Computed values

At the r2SCAN level, alpha-W$_{2}$HoKO$_{8}$ shows a rms displacement along one axis at 298 K (K) of 0.119 Å, a rms displacement along one axis at 298 K (Ho) of 0.070 Å, a rms displacement along one axis at 298 K (W) of 0.064 Å and a rms displacement along one axis at 298 K (O) of 0.089 Å. At the r2SCAN+rVV10 level, KPaAs2 (R-3m) shows a rms displacement along one axis at 298 K (K) of 0.130 Å, a rms displacement along one axis at 298 K (Pa) of 0.083 Å and a rms displacement along one axis at 298 K (As) of 0.094 Å. At the r2SCAN level, the calcium indium rhodium oxide Ca$_{2}$InRhO$_{6}$ (P2$_{1}$/c) shows a rms displacement along one axis at 298 K (Ca) of 0.085 Å, a rms displacement along one axis at 298 K (In) of 0.065 Å, a rms displacement along one axis at 298 K (Rh) of 0.055 Å and a rms displacement along one axis at 298 K (O) of 0.085 Å. At the r2SCAN level, Ca$_{3}$Ag$_{2}$Al$_{7}$ intermetallic (R$\bar{3}$m) shows a rms displacement along one axis at 298 K (Ca) of 0.094 Å, a rms displacement along one axis at 298 K (Ag) of 0.102 Å and a rms displacement along one axis at 298 K (Al) of 0.091 Å.